First-principles data

compound; space group; system; functional; remark; result
gaseous WO2I2; -; name: diiododioxotungsten; ωB97X-D3(BJ); -; "ZPE 0.221 eV; lowest normal-mode frequency (harmonic) 60 cm^-1; largest harmonic wavenumber 1086 cm^-1"
amorphous In-Ga-Zn oxide (In:Ga:Zn = 4:2:3); -; "In atom (bonded to 6 O; 3.48 Å from the defect) at interstitial H (charge -1; as H on metal; nearest metals Zn at 1.8 Å, In at 1.9 Å, Zn at 3.0 Å, Zn at 3.1 Å and In at 3.2 Å)"; r2SCAN meta-GGA; "such values missed their lab check, which had only other elements; a learned potential made the glass; usually not the lowest form at this charge"; "nuclear quadrupole interaction constant C_Q(¹¹⁵In) 171 MHz; asymmetry parameter η of the electric field gradient tensor 0.77"
H2O + Ga(OH)2(NH2)(H2O) → NH3 + Ga(OH)3(H2O) (in water); -; undissociated molecules at 1 mol/L in pure water, no explicit solvent; DLPNO-CCSD(T)/CBS//B3LYP-D4 plus ωB97M-V/SMD solvation; checked against only a few measurements; ΔG_rxn at 25 °C 40.6 kJ mol⁻¹
wolfram (W); #229; in hydrostatic tension; r2SCAN meta-GGA; "not checked against measurements; approximate; only a few wavevectors were tested"; "critical true stress σc (phonon instability occurs first) 50.1 GPa; mean linear engineering strain at the first instability 10.2 %"